DFT results

Calculations on monoclinic Ag2Al2Te3Se (C2, no. 5) with r2SCAN+rVV10 yield an E_f of -0.47 eV/atom.

With r²SCAN, we obtain for a (331)-oriented cubic Ta4Ni2N surface (Fd-3m, no. 227) (spin polarisation off) a surface energy γ of 3.07 J/m^2.